Simulation summary

PBEsol predicts that Co2Cr2Fe3 in No. 8 has a ρ_calc of 8.616 g/cm3, an avg. NN distance r_NN of 2.365 Å, a unit-cell parameter a of 16.44 Å, a b lattice parameter of 3.810 Å, a unit-cell parameter c of 2.407 Å and a lattice angle β of the conventional cell of 95.06 deg. r²SCAN predicts that Ba4ZnAg2Al in Cm has a ρ_calc of 4.896 g/cm3, an avg. NN distance r_NN of 3.036 Å, a unit-cell parameter a of 9.620 Å, a b lattice parameter of 10.32 Å, a unit-cell parameter c of 12.65 Å and a lattice angle β of the conventional cell of 112.3 deg. r²SCAN gives Au2Mo in No. 63 a ρ_calc of 16.20 g/cm3, an avg. NN distance r_NN of 2.749 Å, a unit-cell parameter a of 8.539 Å, a b lattice parameter of 5.009 Å, a unit-cell parameter c of 4.697 Å and an average distance from the Au site to its 12 nearest neighbors of 2.881 Å. r²SCAN predicts that FeNaP2Ru in No. 5 has a ρ_calc of 5.551 g/cm3, an avg. NN distance r_NN of 2.368 Å, a unit-cell parameter a of 5.531 Å, a b lattice parameter of 16.55 Å, a unit-cell parameter c of 5.488 Å and a lattice angle β of the conventional cell of 120.2 deg. PBEsol predicts that Ti3Mg5 in Pmmm has a ρ_calc of 2.837 g/cm3, an avg. NN distance r_NN of 2.882 Å, a unit-cell parameter a of 4.019 Å, a b lattice parameter of 4.538 Å, a unit-cell parameter c of 8.507 Å and an average distance from the Mg site to its 12 nearest neighbors of 3.034 Å. r²SCAN gives C2N2VW3 in No. 156 a ρ_calc of 13.68 g/cm3, an avg. NN distance r_NN of 2.142 Å, a unit-cell parameter a of 2.855 Å, a unit-cell parameter c of 11.26 Å and an average distance from the V site to its 6 nearest neighbors of 2.116 Å. r²SCAN predicts that In3Rh2Y3Zn in No. 189 has a ρ_calc of 7.612 g/cm3, an avg. NN distance r_NN of 2.868 Å, a unit-cell parameter a of 7.707 Å, a unit-cell parameter c of 3.742 Å and an average distance from the Zn site to its 9 nearest neighbors of 2.901 Å. HSE06 gives Na2SnBrI3 in I4mm a ρ_calc of 3.390 g/cm3, an avg. NN distance r_NN of 2.917 Å, a unit-cell parameter a of 6.196 Å, a unit-cell parameter c of 15.96 Å and an average distance from the Na site to the atoms in its nearest-neighbour shell of 3.789 Å.